Calculated properties

rev-vdW-DF2 gives the reaction Rh(cod)* → Rh* + cod* on Rh(111) (cod: 1,5-cyclooctadiene) (remark: this method puts whole depositions too far uphill) a reaction energy relative to isolated adsorbed species, without coadsorbate interactions of 0.93 eV.
PBEsol predicts that the band of the twist of SiH2 bonded to two Si (mixed with the wag of SiH2 bonded to two Si; one mode per cell) at the reacting site after the step Si2H6(g) → Si2H5* + H* (at the two atoms of one dimer (bare Si and bare Si)) on clean Si(001)-2×1 (2.4 nm² cell) (remark: not checked against measurements; the product may have lower forms) has an infrared intensity per cell for polarization perpendicular to the surface of 0.0 km/mol.
rev-vdW-DF2 gives protonation of adsorbed acac by N2H4* to form Hacac* and NH2NH* on Mo(321) (Hacac: acetylacetone (enol), acac: acetylacetonate) (remark: not checked against measurements) a reaction energy relative to isolated adsorbed species, without coadsorbate interactions of 0.13 eV.
r²SCAN+rVV10 with PBEsol's Born charges and ε∞ gives the layered Ruddlesden-Popper perovskite Sr3Ti2O7 ((001) film at +3% biaxial strain, space group Cmc21, the ideal Ruddlesden-Popper cell's axes a ≤ b, single domain at 0 K and fixed strain) (remark: this method missed its lab check; the cell is polar, so this may be a frozen ferroelectric's response) a Tr(ε_static)/3 of 48.7, a total (electronic + ionic) out-of-plane dielectric constant of 21.5, a static relative permittivity along the a axis of 62.3, a static dielectric tensor component εbb of 62.3 and an εc(0) of 21.5.
r²SCAN+rVV10 gives the reaction H* + H* → H2(g) (recombinative desorption) at neighbouring atoms of two dimers in one row (Si-H and Si-H) on otherwise clean Si0.25Ge0.75(001)-2×1 (2.51 nm² cell) (remark: one random arrangement of the alloy) a zero-point correction to the activation barrier of -0.11 eV and a ZPE contribution to the reaction energy, taken to the separated products of -0.16 eV.
ωB97M-V//ωB97X-D3(BJ) predicts that the gas-phase ligand exchange Ir(MeCp)(chd) + Al(CH3)3 → Ir(CH3)(chd) + Al(MeCp)(CH3)2 (chd: 1,3-cyclohexadiene) has an Eckart tunnelling correction κ for the highest-energy TS at 100 °C of 1, an Eckart tunnelling correction κ for the highest-energy TS at 200 °C of 1, an Eckart tunnelling correction κ for the highest-energy TS at 300 °C of 1 and an Eckart tunnelling correction κ for the highest-energy TS at 400 °C of 1.
HSE06 gives an Au substitutional (Au_Ge) in Ge (spin-polarized, total moment 0 μB at charge state -1 and 1 μB at charge state -2) (remark: the spin is unsure; such values missed their lab check) a relaxation energy in charge state -1, from the equilibrium geometry of charge state -2 of 0.09 eV, a Huang-Rhys parameter for charge state -1, from the relaxed geometry of charge state -2 of 7.5, an accepting-mode phonon energy ħΩ for charge state -1, along the -1/-2 configuration coordinate of 11 meV, a relaxation energy in charge state -2, from the equilibrium geometry of charge state -1 of 0.09 eV, a Huang-Rhys parameter for charge state -2, from the relaxed geometry of charge state -1 of 8.0 and an accepting-mode phonon energy ħΩ for charge state -2, along the -1/-2 configuration coordinate of 11 meV.
r2SCAN predicts that interstitial S diffusion in beta-Si3N4 (P6_3/m, no. 176) (path: the lowest for long-range travel along one line, charge -2) (remark: a rival form or path lies close; not checked against measurements) has an Em(ΔV/V0 = -1.5%, hydrostatic strain) of 0.139 eV, an Em(ΔV/V0 = +1.5%, hydrostatic strain) of 0.143 eV, a diffusion barrier at -2% equibiaxial strain in the (001) plane of 0.141 eV, a diffusion barrier at +2% equibiaxial strain in the (001) plane of 0.126 eV, a lowest migration barrier over all orientations with uniaxial stress along [100] giving -1% strain of 0.122 eV and a lowest migration barrier over all orientations with uniaxial stress along [100] giving +1% strain of 0.112 eV.
optB88-vdW//rev-vdW-DF2 gives CH3CO on Ni(111) (remark: the same calculation in rev-vdW-DF2 missed its lab check) an E_f [CH4(g)/H2O(g)/H2(g) reference] of 1.65 eV.
PBE0-D3(BJ)//ωB97X-D3(BJ) gives gas-phase negative ion formation via e⁻ + MoH2F3 → MoHF3 + H⁻ (remark: not checked against measurements) a thermochemical threshold Eth(0 K) of 1.09 eV.
LC-ωPBE-D3(BJ)/SMD//B3LYP-D4 with no outer waters predicts that the ligand-exchange equilibrium [SiO(OH)3]⁻ + C6H8O7 ⇌ [Si(C6H6O7)(OH)3]⁻ + H2O in water (ligand, in any protonation state: citrate) (remark: not checked against measurements, and ωB97M-V/SMD's mean absolute error on binding constants is 8.1 log units) has a base-10 logarithm of the equilibrium constant at 25 °C of 11.9.
r2SCAN predicts that Al2O3 (R-3c, no. 167) (corundum-type, [2-1-10] tensile loading, remaining stresses kept at zero) (remark: past the first instability in r2SCAN) has an E_strain at tensile strain ε = 15% of 199.0 meV atom⁻¹, an E_strain at tensile strain ε = 17.5% of 252.2 meV atom⁻¹ and an E_strain at tensile strain ε = 20% of 304.6 meV atom⁻¹.
PBEsol predicts that the Σ85 (11 7 0)[001] symmetric tilt grain boundary in bcc W (remark: not checked against measurements) has a separation energy of 5.28 J m⁻².
PBEsol + non-self-consistent spin-orbit coupling on rescaled r²SCAN geometries gives a free-standing 1.75 nm thick (110) film of Au (Fm-3m) (12 atomic layers, 300 K, current along [001]) (remark: not checked against measurements) a width-normalised Sharvin conductance GSh/W of 15.7 G₀/nm, a ballistic conductance per unit cross-sectional area of 0.704 ×10¹⁵ S/m², a ballistic conductance per area normalized to the bulk value of 0.796 and a ratio of electrical conductivity to that of the bulk for a common constant relaxation time of 0.648.
ωB97M-V//r²SCAN+rVV10 with a CCSD(T) cluster correction predicts that the etch step (*O)2Si(OH)2 + HCl(g) → (*O)2SiCl(OH) + H2O(g) (HCl replacing OH) on OH-covered amorphous SiO2 (4.1 nm⁻²) (four-coordinate silicon site, initial bond distances to oxygen 1.60, 1.63, 1.64 and 1.64 Å, 1.45 nm² cell) (remark: r2SCAN+rVV10 missed its lab check on barriers; one patch of a glass that a learned potential made; one site of one small amorphous model; the surface is metastable, as it has a lower form) has an Ea from the adsorbed state of 0.89 eV, a ΔETS (relative to the separated reactants) of 0.60 eV and a reverse reaction barrier with the products still adsorbed of 0.37 eV.
r2SCAN gives a Ga atom (bonded to 4 O; 2.78 Å from the defect) at interstitial H (charge -1; as a hydroxyl; nearest metals Ga at 2.4 Å, Ga at 2.5 Å, Ga at 2.5 Å, Ga at 2.8 Å and In at 2.9 Å) in non-crystalline In-Ga oxide of metal composition In:Ga = 1:1 (remark: such values missed their lab check; a learned potential made the glass; it may ionize in a larger cell; metals trap two of the electrons, and in HSE06 such forms are almost never as stable as charge +1; includes a lasting rearrangement of the glass) a ⁷¹Ga quadrupole coupling constant (C_Q) of -25.6 MHz and a η (EFG) of 0.81.